Calculations on magnesium atom replacing molybdenum in a free-standing 2H-MoTe2 monolayer with hybrid DFT (HSE06) (remark: such sites, shapes and spins missed their lab check) yield a distance from the Mg atom to its nearest neighbour, Te (charge +1) of 2.81 Å, a Bader charge of the Mg atom (charge +1) of 1.60 e, a distance from the Mg atom to its nearest neighbour, Te (charge 0) of 2.79 Å, a Bader charge of the Mg atom (charge 0) of 1.60 e, a net spin moment (charge -1) of 3 μB and a distance from the Mg atom to its nearest neighbour, Te (charge -1) of 2.85 Å.

With r2SCAN+rVV10, we obtain for the Mg interstitial in t-tellurium a distance from the Mg atom to its nearest neighbour, Te (charge +2) of 2.84 Å and a distance from the Mg atom to its nearest neighbour, Te (charge 0) of 2.78 Å.

With DD-RSH-CAM, we obtain for a Mg substitutional on Sb in rhombohedral antimony telluride a distance from the Mg atom to its nearest neighbour, Te (charge -1) of 2.93 Å and a displacement of the Mg atom from the lattice site (charge -1) of 0.09 Å.